Calculations on Au_Si with additional H near the interface of HfO2/SiO2 on strained Si0.75Ge0.25(001) (strained to Si) (3.0 Å below interface 1 on the Si0.75Ge0.25 side, top SiO2/Si0.75Ge0.25(001) interface) with TASK (remark: one site in one model; shallow levels aren't counted) yield a thermodynamically stable charge state for E_F at the Si0.75Ge0.25 valence band maximum of 0.00 e and an equilibrium charge state with E_F at the conduction band edge of Si0.75Ge0.25 of -1 e.
With HISS, we obtain for Co on Si's site near the interface of pseudomorphic Si0.75Ge0.25 on Si(001) (2.1 Å into the Si0.75Ge0.25 from interface 1, at a site bonded to 4 Si) (remark: one site in one model; shallow levels aren't counted) a thermodynamically stable charge state for E_F at the Si0.75Ge0.25 valence band maximum of 0.00 e and an equilibrium charge state with E_F at the conduction band edge of Si0.75Ge0.25 of -2 e.
With HSE06, we obtain for a Si vacancy with added H near the interface of SiO2 on Si0.75Ge0.25(001) strained to Si (d_int = 3.5 Å (in Si0.75Ge0.25, from interface #1)) (remark: one site in one model; shallow levels aren't counted; a nearby site is lower; the defect moves or rebonds away from this site) a thermodynamically stable charge state for E_F at the Si0.75Ge0.25 valence band maximum of 0.00 e and an equilibrium charge state with E_F at the conduction band edge of Si0.75Ge0.25 of -1 e.